Simulation summary

(0 1 0) RbKS surface in Pnma, 9.9 Å film by DFT-PBEsol -> electron affinity 1.35 eV